Computed values

## ytterbium arsenide (YbAs) (space group Fm-3m, No. 225)
PBEsol results
lattice parameter a: 5.696 angstrom
experimental value: a = 5.698 Å (NaCl type)

## lithium tin arsenide (LiSn2As2) (space group R-3m, No. 166)
revPBE results
lattice parameter a: 4.070 angstrom
lattice constant c: 26.051 angstrom